reaction CH3OH* → CH3* + OH* on Ru(0001) precovered with 1.3 hfac per nm², 1.59 nm² cell, hfac: hexafluoroacetylacetonate by rev-vdW-DF2 (remark: this method missed its lab check on clean surfaces' barriers; the barrier may be too high, as the path starts above the reactants' lowest state; the clean surface's cell may differ in width) → change in apparent activation energy relative to the clean surface, both measured from the gas phase -0.02 eV
(CH3)3CNH2* → CH3C(CH2)(CH3)NH2* + H* on Mo(110) precovered with 2.9 (CH3)3CN/nm², 1.75 nm² cell by rev-vdW-DF2 (remark: this method missed its lab check on clean surfaces' barriers; the clean surface's cell may differ in width) → change in apparent activation energy relative to the clean surface, both measured from the gas phase 1.08 eV
the reaction Rh(acac)(cod)* + O* → Rh(cyclo[CH2CH2CHCHCH2CHCHCH])(acac)* + OH* on Rh(111) precovered with 5.1 O per nm², 1.57 nm² cell, acac: acetylacetonate, cod: 1,5-cyclooctadiene by rev-vdW-DF2 (remark: this method missed its lab check on clean surfaces' barriers; the clean surface's cell may differ in width; it binds differently on the clean surface) → change in apparent activation energy relative to the clean surface, both measured from the gas phase 0.91 eV